| Crystal | Space group | Theory | Remark | Energy of mixing from GeSe and GeS in the R3m structure [meV/atom] |
|---|---|---|---|---|
| Ge₄Se₃S | R3m | rev-vdW-DF2 | - | 4.003 |
| Ge₂SeS | Pm | PET-OMAD-S (machine-learned potential) | doubtful: it includes the strain energy of another functional's geometry | 5.109 |